Simulation summary

Formula & Symmetry & System & Functional & Remark & Result \\
\hline
pristine (-111) facet of m-HfO₂ & - & F atom (bonded to Hf of the surface) of reacted hexafluorobutadiene (split into C4F5 (on Hf and O) and F (on Hf)), adsorbed at an areal density of 0.76/nm² & PBEsol ΔSCF on r2SCAN+rVV10 geometries & not checked against measurements; other products may be lower & ΔBE(F 1s) vs. F bonded to C at 1.35 Å in C₄F₆(g) -4.89 eV \\
cobalt & No. 225 & unsupported 1-nm-thick nanosheet with (111) faces, made, 5 ML, T = 300 K, I ∥ [10-1], atomic-sphere projection & PBEsol & a lower magnetic state may have been missed & relative contribution of atomic layer 1 from the top to the ballistic conductance 20.8 %; relative contribution of atomic layer 2 from the top to the ballistic conductance 16.5 %; relative contribution of atomic layer 3 from the top to the ballistic conductance 25.4 % \\
free pair of neutral sodium and bromine atoms & - & CM-frame energies, classical scattering off the repulsive wall of the lowest electronic state found & scalar-relativistic LDA & not checked against measurements & momentum-transfer cross section at 100 eV 3.05 Å²; momentum-transfer cross section at 300 eV 1.77 Å²; momentum-transfer cross section at 1000 eV 0.876 Å²; momentum-transfer cross section at 3000 eV 0.397 Å² \\
(-201) slab in vacuum with 10 cation layers cleaved from bulk θ-Al₂O₃ (space group C2/m) & - & indices defined for lattice constants 11.8, 2.9, 5.6 Å, nothing adsorbed & r2SCAN+rVV10 & not checked against measurements & surface stress component parallel to the 2.90 Å lattice vector (positive = tensile) -4.14 N/m; surface stress σs perpendicular to the 2.90 Å cell vector (negative if compressive) -1.72 N/m; absolute off-diagonal component of the surface stress tensor, with one axis along the 2.90 Å cell edge 0.00 N/m \\
SiMe3(NMe2) adsorbed on bare anatase TiO2(101) & - & molecular adsorption, coverage 0.86 nm⁻² & RPBE-D3//r2SCAN+rVV10 & not checked against measurements & E_ads (negative for stable adsorption) -1.19 eV \\
otherwise H-covered Si(110) & - & band of the rock of SiH3 bonded to Ge (4 modes per cell) at the reacting site after the step Si2H6(g) → SiH3* + SiH3* (at two bonded surface atoms (bare Ge and bare Ge)), 1.3 nm² cell & PBEsol & the product may have lower forms & intensity-weighted harmonic frequency ΣI_iω_i/ΣI_i 476 cm-1 \\
complex stacking fault on (1 1 1) with displacement vector 1/6[1 1 -2] in L12 Al3Li & - & - & RPBE & not checked against measurements & stacking fault energy 0.231 J/m² \\
La-substituted GaN in the layered hexagonal phase, kept flat, with La at 8.33% cation-site occupancy & - & pinned to the wurtzite polymorph's (0001) surface mesh, biaxial in-plane strain of -2%, cation disorder from a single Ga₄₄La₄N₄₈ SQS & r2SCAN & not checked against measurements & unit-cell edge length a 3.191 Å; lattice parameter c 5.947 Å \\
ruthenium aluminide & No. 221 & brittle cleavage parallel to the (100) crystallographic plane, cut between atomic planes 1.49 Å apart, with Ru outermost on one side and Al on the other, reconstructed in a cell of 4.22 × 4.22 Å & RPBE on rescaled r2SCAN geometries & not checked against measurements; may be of another magnetic state & relaxed cleavage energy (sum over both faces, most stable structure found in r2SCAN) 4.84 J/m² \\
wurtzite Al₀.₆₇Sc₀.₃₃N co-doped with Be on 4.17% of cation sites and O on 4.17% of anion sites & - & σ = 0, single SQS configuration, Al₃₀Sc₁₆Be₂N₄₆O₂ & r2SCAN+rVV10 & - & Q_Bader(Al), mean 2.50 e; Q_Bader(Sc), mean 1.89 e; Q_Bader(Be), mean 1.73 e; Q_Bader(N), mean -2.29 e; Q_Bader(O), mean -1.58 e \\
gas-phase reaction BH2(NMe2) → BH3 + MeN=CH2 & - & - & r2SCAN-D4//PBE0-D3(BJ) & not checked against measurements & ΔH_rxn at 298 K 266.4 kJ/mol \\
α-Ga2O3 & R-3c & C on Ga's site, with the pure elements as reservoirs & rev-vdW-DF2 with HSE06 band edges & not checked against measurements & formation energy for EF in the middle of the band gap 3.19 eV; q minimizing the formation energy E_f(q) at EF = Eg/2 above the VBM 1 e \\
amorphous SiO₂ with 4.1×10¹⁴ OH/cm² & - & reaction O-H* + Si(nPr)(OMe)3 → O-Si(nPr)(OMe)2* + MeOH (Si(nPr)(OMe)3 = trimethoxy(propyl)silane), lateral cell area 1.45 nm², under 10 Pa of gas & transition-state theory on optB88-vdW//r2SCAN+rVV10 & r2SCAN+rVV10 missed its lab check on sticking probabilities; one patch of a glass that a learned potential made; the slab has a lower form & lg(r_net / s⁻¹) per site, competing pathways excluded, T = 150 °C -4.5; lg(r_net / s⁻¹) per site, competing pathways excluded, T = 250 °C -2.3; lg(r_net / s⁻¹) per site, competing pathways excluded, T = 350 °C -2.6; lg(r_net / s⁻¹) per site, competing pathways excluded, T = 450 °C -2.8 \\
SiN(C(CH3)(NCH3))(CH3) adsorbed on Ru(0001) & - & - & optB88-vdW//rev-vdW-DF2 & the same calculation in rev-vdW-DF2 missed its lab check & energy of formation from CH₄(g), NH₃(g), SiH₄(g) and H₂(g) 1.58 eV \\
a-In–Ga–Zn–O with cation ratio In:Ga:Zn = 2:1:1 & - & O atom (bonded to 3 In at 2.07 to 2.15 Å), defect-free quenched configuration #1 & r2SCAN & such values missed their lab check; a learned potential made the glass; the sign means little, as η is near 1 & ¹⁷O quadrupole coupling C_Q (eQV_zz/h) -5.16 MHz; η (EFG) 0.91 \\
molybdenum disilicide & No. 139 & exchange of a host Si atom with a neighboring Si vacancy, jump distance 2.58 Å, fractional displacement (0, 0, 0.33) & r2SCAN & not checked against measurements & migration barrier 1.35 eV \\
removal of SiCl₃ from gaseous Sn(SiCl₃)Cl₃ to leave SnCl₃ & - & - & PBE0-D3(BJ)//ωB97X-D3(BJ) & not checked against measurements & bond strength (BDE, 0 K) 2.52 eV \\
gaseous CuH & - & name: copper monohydride & binary-encounter-Bethe (BEB) theory on Hartree-Fock orbitals with an ωB97M-V threshold & not checked against measurements; Hartree-Fock's electronic state may differ from DFT's & peak total electron-impact ionisation cross-section 3.83 Å²; peak position of the electron-impact ionization cross section 102 eV \\
SiCl adsorbed on Si-terminated C54 TiSi₂(111) with 17.6 × 10¹⁴ atoms/cm² of predeposited Si & - & supercell area of 1.36 nm² & rev-vdW-DF2 & the surface itself rearranges; the layer rearranges into a lower form than its reference; an adsorbed state may be short-lived; the layer has a lower arrangement that the search missed; the search may have missed a lower arrangement of the layer & nearest-neighbor distance from adsorbate Si to surface Si 2.35 Å; Si-Cl bond length of the adsorbed species 2.10 Å \\
interstitial H in amorphous Ga-Zn-O with an Ga/Zn atomic ratio of 2/1 & - & number of atoms: 168, sample index: 1 & r2SCAN & a learned potential made the glass; the activation energy is too high, to judge by measurements & long-range migration barrier from the lowest-energy site, charge state +1 1.27 eV \\
InGaZnO₄ in the amorphous phase & - & O atom (bonded to 1 In, 1 Ga and 1 Zn; 3.21 Å from the defect) at interstitial H (charge -1; as H on metal; nearest metals In at 1.9 Å, In at 2.0 Å, Ga at 3.2 Å, Ga at 3.3 Å and Ga at 3.4 Å) & HSE06 on r2SCAN geometries & such values missed their lab check; a learned potential made the glass; usually not the lowest form at this charge; includes a lasting rearrangement of the glass & ¹⁷O quadrupole coupling C_Q (eQV_zz/h) 5.43 MHz \\
one tantalum atom on an unsupported 1T-ZrS₂ monolayer with two sulfur vacancies, one on each side, at the closest possible distance & - & - & RPBE on r2SCAN+rVV10 geometries & the same calculation in r2SCAN+rVV10 missed its lab check; includes a lasting relaxation of the sheet; the empty opening is metastable & saddle-point energy for permeation relative to the free atom -4.34 eV; saddle-point energy for permeation through the sheet, relative to an adatom on the pristine sheet 0.99 eV \\
Si-N cleavage reaction in silicon nitride wet etching by aqueous HF₂⁻ (model cluster Si(NH₂)₃-NHSi(OH)₃) & - & 3 additional explicit water molecules, 1 M etchant, associative mechanism & PBE0-D3(BJ)/SMD//B3LYP-D4 & this method missed its lab check & relative Gibbs energy of the pre-reactive complex (25 °C, separated reactants as zero) -4.4 kJ/mol; Gibbs free energy change at 25 °C from the separated reactants to transition state 1 (Si-F bond-forming step) 22.1 kJ/mol; Gibbs energy change from the separated reactants to the first intermediate (adduct) at 25 °C -24.3 kJ/mol; Gibbs free energy of TS2 (2 H transfers) relative to the separated reactants at 25 °C 16.5 kJ/mol; ΔG(IM2) relative to isolated reactants (adduct, T = 25 °C) -17.0 kJ/mol; Gibbs free energy of TS3 (H transfer) relative to the separated reactants at 25 °C -3.5 kJ/mol \\
GaN & P63mc & ordered alloy with Sc on 1 of 2 Ga sites, wurtzite structure, neutral GaScN2 cell of symmetry P3m1, Sc fills whole (0001) planes, in tension along [0001], other stresses relaxed & r2SCAN & - & true stress at 1% tensile strain 1.49 GPa; true stress at 2.5% tensile strain 3.87 GPa; true stress at 5% tensile strain 8.43 GPa; true stress at 7.5% tensile strain 13.3 GPa; true stress at 10% tensile strain 18.1 GPa; true stress at 12.5% tensile strain 22.4 GPa \\
gas-phase reaction As(nPr)3 → AsH(nPr)2 + propene & - & - & transition-state theory on r2SCAN-D4//PBE0-D3(BJ) & not checked against measurements & log10[k∞(200 °C)/s⁻¹] -13.1; log10[k∞(300 °C)/s⁻¹] -8.3; log10[k∞(400 °C)/s⁻¹] -4.9 \\
gas-phase reaction ZrCl3(NMe2) → ZrHCl3 + MeN=CH2 & - & - & r2SCAN-D4//PBE0-D3(BJ) & not checked against measurements & ΔH_rxn at 298 K 241.5 kJ/mol \\
the asymmetric 56.4° tilt grain boundary about [111], (-5 9 -4)/(-18 7 11) in fcc Rh & - & - & LAK + Landauer transport & the same calculation in r2SCAN missed its lab check; may depend on the cell's size; a form of nearly equal energy has another resistance; may not be converged & AR 0.394 fΩ m²; 1 − T̄ for electrons incident from the (-5 9 -4) grain (T̄ = mean transmission probability) 47.7 %; 1 − T̄ for electrons incident from the (-18 7 11) grain (T̄ = mean transmission probability) 48.0 %; Landauer conductance per unit area 1.214 ×10¹⁵ S/m² \\
In-substituted AlN (layered hexagonal, no buckling allowed, 16.7 cation% In in total, packed plane by plane into adjoining basal planes) & - & fully relaxed Al₄₀In₈N₄₈ supercell & r2SCAN+rVV10 & not checked against measurements & unit-cell edge length a 3.373 Å; lattice parameter c 4.322 Å \\
N on O's site in amorphous Ga-Zn oxide (Ga:Zn = 1:1) & - & at an O site originally bonded to Ga at 1.84 Å, Ga at 1.89 Å, Zn at 1.91 Å, Fermi level at the conduction band minimum, against ½N2 and ½O2 & r2SCAN & a learned potential made the glass; not checked against measurements, and a related check on crystals missed; one site in one model & ΔEf (charge +1) 5.62 eV; ΔEf (charge -1) 3.42 eV \\
tetragonal (P42/nmc) Hf0.5Zr0.5O2 with V on 6.25% of the cation sites and N on 3.12% of the anion sites & - & stress-free, one quasi-random Hf15Zr15V2O62N2 cell & r2SCAN & the same calculation in r2SCAN+rVV10 missed its lab check; the tetragonal cell is distorted, and is tetragonal only on average; the cell is held, and may deform if free; the atoms moved further after the cell was relaxed, which leaves some stress & tr(ε^S)/3 (static, relative) 51.4; lowest eigenvalue of the clamped static dielectric tensor 19.4; intermediate principal static dielectric constant at constant strain 62.0; highest principal static k value at fixed strain 72.8 \\
an extra Ca atom in organosilicate glass (SiCOH) with one methyl group to three Si & - & charge +2, Fermi level at mid-gap, mean over cells' lowest sites & PBEsol on r2SCAN geometries & not checked against measurements; the glass is a bond-switching model & incorporation energy with respect to bulk Ca -1.23 eV; E_sol (ref. free Ca atom) -3.34 eV \\
Ce-doped polar orthorhombic HfO₂ (Pca2₁) with Ce on 25% of cation sites & - & σ = 0, one Hf₂₄Ce₈O₆₄ SQS supercell, coherent polarization reversal with polar/spacer layer exchange & PBEsol & not checked against measurements & switching barrier Eb 24.3 meV per formula unit; energy offset of the reversed-polarization state from the starting state, without dopant migration 13.1 meV per formula unit; Ps along c (ΔP/2) 40.4 μC/cm2 \\